Computed values

1. ZrRh4Sn3 [I4/mmm, tetragonal]: DFT (r2SCAN) D(EF) with spin-orbit interaction 0.61 per eV per atom
2. Hf3ZrZnGa11 [P4mm, tetragonal]: DFT (r2SCAN) D(EF) with spin-orbit interaction 0.22 per eV per atom
3. CaLa2NiPt8 [R-3m, rhombohedral]: DFT (r2SCAN) D(EF) with spin-orbit interaction 0.60 per eV per atom, E_coh with spin-orbit coupling 5.45 eV/atom
4. Y3ZnGa3Sn2 [P-62m, hexagonal]: DFT (r2SCAN) D(EF) with spin-orbit interaction 0.37 per eV per atom